First-principles data

Compound  Symmetry  Theory  Remark  Magnetic moment [Bohr magnetons per atom]
MoTi$_2$Ge$_2$  P4/mbm  r2SCAN meta-GGA  -  0.00
SnNi$_2$Sc$_2$  Cmmm  r2SCAN meta-GGA  -  0.00
triclinic WCuO$_4$  P$\bar{1}$  r2SCAN meta-GGA  -  0.00
Pt2Sc2O7  Fd-3m  r2SCAN meta-GGA  -  0.00
FeMnY$_2$O$_6$  P2$_1$/c  r2SCAN meta-GGA  the magnetic order is undecided  0.10
ordered AlAs$_{0.5}$P$_{0.5}$  P$\bar{4}$m2  r2SCAN meta-GGA  -  0.00
In2BiP  I-42d  HSE06 hybrid DFT  -  0.00
VIn$_3$O$_6$  R$\bar{3}$  HSE06 hybrid DFT  -  0.00